Simulation summary

[HSE06] Tl2TcBrCl6 (space group P1): theoretical least direct gap = 1.78 eV
[HSE06] RbGdCl4 (space group P2/c): theoretical least direct gap = 6.16 eV
[HSE06] C12H6F2N2O2 (space group P-1): theoretical least direct gap = 3.90 eV, theoretical band gap with spin-orbit coupling = 3.78 eV
[HSE06] K3Cr4O12(PO4) (space group Cc): theoretical least direct gap = 4.38 eV, theoretical band gap with spin-orbit coupling = 4.37 eV
[HSE06] Mg2Al2Se4S (space group P-3m1): theoretical least direct gap = 2.40 eV, theoretical band gap with spin-orbit coupling = 2.26 eV, theoretical least direct gap with spin-orbit coupling = 2.26 eV
[HSE06] rhombohedral CoZrF6: theoretical least direct gap = 5.18 eV
[r2SCAN+rVV10] Ba10N5ICl4 (space group R-3m): theoretical least direct gap = 1.18 eV, theoretical band gap with spin-orbit coupling = 1.17 eV
[HSE06] Ac2CoSnO6 (space group C2/m): theoretical least direct gap = 3.92 eV, theoretical band gap with spin-orbit coupling = 3.90 eV
[HSE06] La2ZnCoO6 (space group R-3): theoretical least direct gap = 2.59 eV
[HSE06] CmBr3 (space group Cmcm): theoretical least direct gap = 4.12 eV, theoretical band gap with spin-orbit coupling = 3.62 eV
[HSE06] AlAm3O6 (space group Cmc21): theoretical least direct gap = 2.77 eV
[HSE06] C6H15Cl3N3P3 (space group P-1): theoretical least direct gap = 4.18 eV, theoretical band gap with spin-orbit coupling = 4.18 eV
[r2SCAN+U] NiSbBO5 (space group C2/c): theoretical least direct gap = 3.49 eV, theoretical band gap with spin-orbit coupling = 3.41 eV
[HSE06] Pb5SeS4 (space group C2/m): theoretical least direct gap = 0.79 eV, theoretical band gap with spin-orbit coupling = 0.27 eV, theoretical least direct gap with spin-orbit coupling = 0.27 eV
[HSE06] Ba2SrSn2O7 (space group I4/mmm): theoretical least direct gap = 4.23 eV, theoretical band gap with spin-orbit coupling = 3.82 eV, theoretical least direct gap with spin-orbit coupling = 4.16 eV
[HSE06] LiBa2GeH (space group P21/m): theoretical least direct gap = 0.80 eV, theoretical band gap with spin-orbit coupling = 0.67 eV
[r2SCAN] K3Cu3P2 (space group R-3m): theoretical least direct gap = 1.55 eV
[r2SCAN+rVV10] AcOI (space group P4/nmm): theoretical least direct gap = 4.23 eV, theoretical band gap with spin-orbit coupling = 3.89 eV
[r2SCAN] K3Cr(O2)4 (space group I-42m): theoretical least direct gap = 2.53 eV
[HSE06] K2SO3 (space group P-3m1): theoretical least direct gap = 6.56 eV, theoretical band gap with spin-orbit coupling = 6.38 eV
[r2SCAN+rVV10] Cs3PmAc2Se6 (space group C2/m) (remark: 4f levels left out): theoretical least direct gap = 2.67 eV, theoretical band gap with spin-orbit coupling = 2.33 eV, theoretical least direct gap with spin-orbit coupling = 2.53 eV
[HSE06] Zn3BeO4 (space group I-42m): theoretical least direct gap = 3.39 eV, theoretical band gap with spin-orbit coupling = 3.37 eV
[r2SCAN+rVV10] Sr2CaSe3 (space group Immm): theoretical least direct gap = 3.07 eV
[HSE06] Ca2Al2SiO7 (space group P21): theoretical least direct gap = 6.49 eV, theoretical band gap with spin-orbit coupling = 6.12 eV [experimental value: Ca2Al2SiO7 (tetragonal, P-421m): optical gap = 5.74 eV (powder, host absorption edge, undoped, diffuse reflectance)]